First-principles data

Q: What does PBE+D3(BJ) give for a 2D sheet of BN?
A: The valence band maximum below the vacuum level is 5.81 eV.

Task: estimate the r²SCAN+rVV10 result for Au_Cd in wurtzite CdS (P6_3mc, No. 186) (1 in 18).
Answer: total spin magnetic moment of the cell 1 Bohr magnetons and maximum local spin moment 0.236 Bohr magnetons

Task: estimate the r2SCAN result for YSc3InN5 (I4mm) (remark: without LO-TO splitting).
Answer: highest-frequency Γ mode without LO–TO splitting 660 cm^-1

Task: estimate the LDA result for AlBNAs(11-20) surface (R3m, No. 160) (6.5 Å film) (remark: doubtful: it includes the strain energy of another functional's geometry).
Answer: E_surf 1.46 J m-2

Q: What does r²SCAN+rVV10 give for a 2D sheet of CdI2-type FeBr2 (P-3m1, No. 164) (1 layer)?
A: The DOS near EF (about ±0.2 eV) is 0.811 states/eV per atom, the spin polarization near EF is -100 % and the maximum local spin moment is 3.577 Bohr magnetons.

Task: estimate the HSE03 result for the (11-20) surface of MgMnMo2N4 (P-3m1) (7.1 Å film).
Answer: total magnetic moment per atom 0.38 μ_B/atom

Task: estimate the LDA result for wurtzite Si0.5Ge0.5(10-10) surface (13.6 Å film, hydrogen-capped).
Answer: electron affinity 3.68 eV

Task: estimate the HSE06 result for Mo_W^{×} in WMoSTe3 (P3m1, No. 156) (24-atom cell).
Answer: computed maximum gap around the Fermi energy 0.874 eV and computed energy of the lowest unoccupied state relative to the highest occupied state 0.874 eV

Q: What does r2SCAN give for CdHgZn3S5 (R3m, No. 160)?
A: The a is 3.932 Å and the c lattice constant is 49.05 Å.

Task: estimate the PBEsol result for S_Cl (next to 2 K and 4 Rb) in K2RbCl3 (I4/mmm, No. 139) (1 in 15).
Answer: total spin magnetic moment of the cell 1 Bohr magnetons

Q: What does SCAN give for ordered Ta0.5Nb0.5Co2 (F-43m, No. 216)?
A: The DOS near EF (about ±0.4 eV) is 0.914 states/eV per atom and the maximum local spin moment is 1.377 Bohr magnetons.

Q: What does r2SCAN give for a 2D sheet of monoclinic InSe (1 layer)?
A: The conduction-band effective mass is 0.32 m_e.

Task: estimate the LDA result for CrB-type CaSi (Cmcm) (remark: doubtful).
Answer: average Fermi velocity 3.463 10⁵ m/s

Q: What does r2SCAN give for defect chalcopyrite ZnAl2Se4?
A: The static k value is 8.3.

Task: estimate the PBE result for CuAl2-type AgIn2(101) surface (6.6 Å film).
Answer: mean NN distance 2.891 Å, vertical distance between the film's topmost and bottommost nuclei 5.239 Å and minimum interatomic distance 2.849 Å

Q: What does MACE-MPA-0 (machine-learned potential) give for Cd2HgZnS4 (P3m1, No. 156)?
A: The elastic tensor component C44 is 14.20 GPa.

Task: estimate the PET-MAD-S 1.6 (machine-learned potential) result for GaAl5Sb2As4 (Pmm2, No. 25).
Answer: Voigt–Reuss–Hill shear modulus 35.17 GPa, modulus of elasticity (Hill average) 88.39 GPa, highest zone-center phonon frequency of the computed cell 375.2 cm^-1, alloy formation enthalpy from the Pmm2 parent compounds GaAl5As6 and GaAl5Sb6 18.80 meV/atom, VRH Poisson's ratio 0.257 and hardness (Vickers, empirical estimate) 5.310 GPa

Task: estimate the PBE result for ordered Cs0.5Na0.5Cl(11-20) surface (R-3m, No. 166) (11.1 Å film).
Answer: electron affinity 1.44 eV

Task: estimate the LDA result for a 2D sheet of ordered Hf0.5Zr0.5Se3 (Pm, No. 6) (1 layer) (remark: doubtful: it includes the strain energy of another functional's geometry).
Answer: E_form -1.04 eV atom⁻¹

Task: estimate the PBE result for CdMgSSe(11-20) surface (R3m, No. 160) (4.2 Å film).
Answer: mean NN distance 2.445 Å, vertical distance between the film's topmost and bottommost nuclei 2.575 Å and minimum interatomic distance 2.396 Å

Q: What does r²SCAN+D3(BJ)+SOC give for a neutral Te vacancy (next to 2 In and 4 Li) in LiInTe2 (P4/mmm) (32-atom cell) (remark: doubtful)?
A: The DOS near EF (about ±0.4 eV) is 0.299 states/eV per atom.

Q: What does PBEsol give for Zn substituting for Fe in VWFe4Al2 (P4/mmm) (1 in 16)?
A: The a is 4.059 Å, the c lattice constant is 5.742 Å, the mean distance between the dopant and its 8 nearest neighbours is 2.535 Å and the relative change in volume per atom is 1.246 %.

Q: What does PBE+D3(BJ) give for a sheet of SnSSe (C2/m) (1 layer)?
A: The cleavage energy Ecl is 0.33 J m-2.

Task: estimate the PBE result for ordered Hf0.5Zr0.5O2(010) surface (Pmmn, No. 59) (3.6 Å film).
Answer: E_surf 0.80 J m-2

Task: estimate the PBEsol result for InAlAsSb(11-20) surface (R3m, No. 160) (8.7 Å film).
Answer: valence band maximum below the vacuum level 4.95 eV

Task: estimate the LDA result for CdHg2Zn3Se6 (Cm).
Answer: computed energy of the lowest unoccupied state relative to the highest occupied state 0.000 eV

Task: estimate the vdW-DF-cx result for Mg2CuAuF6 (Fm-3m, No. 225).
Answer: DOS near EF (about ±0.4 eV) 1.190 states/eV per atom

Task: estimate the r2SCAN result for V_Sr^{×} in SrCaAsI (Pmm2, No. 25) (32-atom cell).
Answer: maximum atomic displacement in the host lattice 2.002 Å

Q: What does r2SCAN give for the (001) surface of Fe2CoNi (Cmcm) (6.1 Å film)?
A: The total magnetic moment per atom is 2.14 μ_B/atom.

Q: What does r2SCAN give for the (11-20) surface of NaBiTe2 (R3m) (5.2 Å film)?
A: The valence band maximum below the vacuum level is 5.45 eV.

Task: estimate the PBEsol result for TaCo2 (R-3m, No. 166) (under +1% of biaxial strain in the (111) plane).
Answer: DOS near EF (about ±0.4 eV) 1.408 states/eV per atom, spin polarization near EF -11.80 % and maximum local spin moment 0.377 Bohr magnetons

Task: estimate the r²SCAN+rVV10 result for Zr2TiN3(001) surface (I4/mmm, No. 139) (6.8 Å film).
Answer: work function φ 2.06 eV